Simulation summary

polar orthorhombic HfO₂ (space group 29) with cation-site Lu at 18.8% and compensating O vacancies on 4.69% of the O sublattice, 0 GPa, Hf₂₆Lu₆O₆₁ quasirandom supercell, single configuration, single domain, 1-axis on the long axis, 3-axis on the polarization vector as defined from cubic fluorite
functional: r2SCAN+rVV10
remark: not checked against measurements; the polar phase is strongly distorted; a more distorted form of the stress-free polar phase is lower
C44: 60 GPa
C55: 58 GPa
C66: 87 GPa

polar o-phase of HfO₂ (space group Pca2_1) doped with V at 12.5% of cation sites and charge-balanced by vacancies on 3.12% of cation sites, 0 GPa, Hf₂₇V₄O₆₄ quasirandom supercell, single configuration, single domain, 1-axis on the long axis, 3-axis on the polarization vector as defined from cubic fluorite
functional: r2SCAN+rVV10
remark: not checked against measurements
C44: 74 GPa
C55: 57 GPa
C66: 93 GPa

polar o-phase of Hf₀.₅Zr₀.₅O₂ (Pca2₁), (011)-oriented film, ε = +2% (biaxial), one Hf₁₆Zr₁₆O₆₄ special quasirandom structure, monodomain, x1 along the long cell axis, x3 along P referenced to fluorite
functional: DFT-LDA
remark: not checked against measurements
C44: 89 GPa
C55: 83 GPa
C66: 125 GPa

polar orthorhombic ZrO₂ (space group 29) with cation-site Ni at 6.25% and compensating O vacancies on 3.12% of the O sublattice, 0 GPa, Zr₃₀Ni₂O₆₂ quasirandom supercell, single configuration, single domain, 1-axis on the long axis, 3-axis on the polarization vector as defined from cubic fluorite
functional: DFT-LDA
remark: not checked against measurements; the gap is narrow, which makes responses unsure
C44: 65 GPa
C55: 67 GPa
C66: 89 GPa

polar orthorhombic Hf₀.₅Zr₀.₅O₂ (space group 29) with cation-site Y at 6.25% and compensating O vacancies on 1.56% of the O sublattice, (111)-oriented film, ε = -1% (biaxial), one Hf₁₅Zr₁₅Y₂O₆₃ special quasirandom structure, monodomain, x1 along the long cell axis, x3 along P referenced to fluorite
functional: DFT (r2SCAN)
remark: not checked against measurements
C44: 86 GPa
C55: 82 GPa
C66: 118 GPa

polar orthorhombic HfO₂ (space group 29) with cation-site Eu at 6.25% and compensating O vacancies on 1.56% of the O sublattice, 0 GPa, Hf₃₀Eu₂O₆₃ quasirandom supercell, single configuration, single domain, 1-axis on the long axis, 3-axis on the polarization vector as defined from cubic fluorite
functional: hybrid DFT (HSE06)
remark: not checked against measurements
C44: 92 GPa
C55: 78 GPa
C66: 118 GPa

polar orthorhombic Hf₀.₅Zr₀.₅O₂ (space group 29) with cation-site Fe at 6.25% and compensating O vacancies on 1.56% of the O sublattice, 0 GPa, Hf₁₅Zr₁₅Fe₂O₆₃ quasirandom supercell, single configuration, single domain, 1-axis on the long axis, 3-axis on the polarization vector as defined from cubic fluorite
functional: DFT-LDA
remark: not checked against measurements
C44: 78 GPa
C55: 79 GPa
C66: 120 GPa

HfO₂:(Sc,Nb) in the polar Pca2₁ phase, on 6.25% and 6.25% of cation sites respectively, 0 GPa, Hf₂₈Sc₂Nb₂O₆₄ quasirandom supercell, single configuration, single domain, 1-axis on the long axis, 3-axis on the polarization vector as defined from cubic fluorite
functional: DFT (PBEsol)
remark: not checked against measurements
C44: 88 GPa
C55: 89 GPa
C66: 130 GPa

polar orthorhombic (Pca21) ZrO2, (001) film at -3% biaxial strain, single domain, axis 1 the long one and 3 along the polarization as counted from fluorite
functional: DFT (r2SCAN)
remark: not checked against measurements
C44: 92 GPa
C55: 104 GPa
C66: 153 GPa

polar o-phase of ZrO₂ (space group Pca2_1) doped with Mo at 12.5% of cation sites and charge-balanced by vacancies on 6.25% of cation sites, 0 GPa, Zr₂₆Mo₄O₆₄ quasirandom supercell, single configuration, single domain, 1-axis on the long axis, 3-axis on the polarization vector as defined from cubic fluorite
functional: DFT-LDA
remark: not checked against measurements
C44: 66 GPa
C55: 53 GPa
C66: 89 GPa

polar orthorhombic HfO₂ (space group 29) with cation-site Sc at 6.25% and compensating O vacancies on 1.56% of the O sublattice, (001)-oriented film, ε = -2% (biaxial), one Hf₃₀Sc₂O₆₃ special quasirandom structure, monodomain, x1 along the long cell axis, x3 along P referenced to fluorite
functional: DFT-LDA
remark: not checked against measurements
C44: 91 GPa
C55: 103 GPa
C66: 145 GPa

polar orthorhombic (Pca21) HfO2 with Zr on 25% of the cation sites, stress-free, one quasi-random Hf24Zr8O64 cell, single domain, axis 1 the long one and 3 along the polarization as counted from fluorite
functional: DFT (r2SCAN)
remark: not checked against measurements
C44: 95 GPa
C55: 92 GPa
C66: 134 GPa